First-principles data

compound	system	method	remark	calculated desorption energy [eV]
otherwise clean GaAs(001) with the β2(2×4) reconstruction	reaction Ga(CH3)2* → GaCH3* + CH3(g) (desorption of a radical) at a surface As atom at the trench's edge, 2.55 nm² cell	HSE06-D3(BJ)//r²SCAN+rVV10	not checked against measurements; includes a rearrangement of the surface	3.14
stepped 4H-SiC(000-1) surface with bilayer steps, H-terminated except at the reaction site	reaction NH2* → NH2(g) (desorption of a radical) at a surface Si atom at a step's edge, a neighbouring Si bears H, 2.62 nm² cell	r²SCAN+rVV10	not checked against measurements	4.42
otherwise H-covered GaN(000-1)	reaction C2H5* → C2H5(g) (desorption of a radical) at a surface N atom, H on three top atoms in four, a neighbouring N bears H, 1.05 nm² cell	rev-vdW-DF2//r²SCAN+rVV10	not checked against measurements	3.76
InP(001)-(2×2) with H background coverage around the reaction site	reaction CH3* → CH3(g) (desorption of a radical) at a surface P atom, one H on each dimer, a neighbouring P bears H, 1.39 nm² cell	RPBE//r²SCAN+rVV10	not checked against measurements	2.71
otherwise H-covered 4H-SiC(000-1)	reaction Cl* → Cl(g) (desorption of a radical) at a surface C atom, a neighbouring C bears H, 0.98 nm² cell	HSE06-D3(BJ)//r²SCAN+rVV10	not checked against measurements	3.78